compound; case; functional; remark; result
germanium (100) surface (2×1) whose dimers each carry one hydrogen atom and one OH group, with all the groups on the same side of the row; "surface Ge atom (bonded to 3 Ge, and to Cl of the adsorbate; 1.7 Å below the adsorbate-free surface's top heavy atom) beside reacted BCl3 (split into BCl2HO (with OH from the slab, with no bond to the surface) and Cl (on Ge)), surface concentration Γ = 0.78 nm⁻²"; PBEsol ΔSCF on r²SCAN+rVV10 geometries; "its lab check passed, but had no case like this; a 3p hole stands in for the 3d one; other products may be lower"; "binding energy Eb of the germanium 3d5/2 level with respect to the vacuum level of the surface without adsorbates (calibrated to one measured line) 34.41 eV; Ge 3d5/2 binding energy shift relative to the substrate peak 0.54 eV"
pristine Mo(110); Ge atom (bonded to 4 Mo of the surface) of reacted GeCl4 (split into Ge (on Mo) and 4 × Cl (on Mo)), surface concentration Γ = 0.89 nm⁻²; r²SCAN ΔSCF on r²SCAN+rVV10 geometries; "its lab check passed, but had no case like this; a 3p hole stands in for the 3d one; other products may be lower"; EB(Ge 3d5/2) (EF = 0, calibrated to one experimental line) 27.80 eV
(101)-oriented α-cristobalite SiO₂ with a single-silanol surface concentration of 4.9 × 10¹⁴ cm⁻²; "Ge atom (in C10H28GeO2SbSi2; bonded to 2 O and Sb, and to O of the surface) of the adsorbed product of the step O-Ge(OEt)3* + Sb(SiMe3)3 → O-Ge(OEt)2(Sb(SiMe3)2)* + SiMe3(OEt) (earlier: Ge(OEt)4 binds at O-H and loses OEt as EtOH), surface concentration Γ = 0.61 nm⁻²"; r²SCAN ΔSCF on r²SCAN+rVV10 geometries; "its lab check passed, but had no case like this; a 3p hole stands in for the 3d one; the product may have lower forms; less sure, as electrons probably drifted into a level that the hole pulls down"; binding energy Eb of the germanium 3d5/2 level with respect to the vacuum level of the surface without adsorbates (calibrated to one measured line) 36.94 eV
(100)-oriented Si₀.₅Ge₀.₅ with a bare surface (tilted dimers, p(2×2) superstructure); "surface Ge atom (bonded to 3 Si, and to Si of the adsorbate; 0.5 Å below the adsorbate-free surface's top heavy atom) beside reacted SiF4 (split into F3Si (on Ge) and F (on Si)), surface concentration Γ = 0.82 nm⁻²"; PBEsol ΔSCF on r²SCAN+rVV10 geometries; "its lab check passed, but had no case like this; one random arrangement of the alloy; a 3p hole stands in for the 3d one; other products may be lower"; "binding energy Eb of the germanium 3d5/2 level with respect to the vacuum level of the surface without adsorbates (calibrated to one measured line) 34.15 eV; Ge 3d5/2 binding energy shift relative to the substrate peak 0.23 eV"